According to r2SCAN+rVV10//rev-vdW-DF2, the transfer of one O atom from adsorbed CH2C(CH2)CH2O to the Ru(0001) surface to leave adsorbed trimethylenemethane (TMM) (tmm: trimethylenemethane) (remark: the same calculation in rev-vdW-DF2 missed its lab check) has an activation energy (Ea) relative to the adsorbed reactant state of 0.79 eV.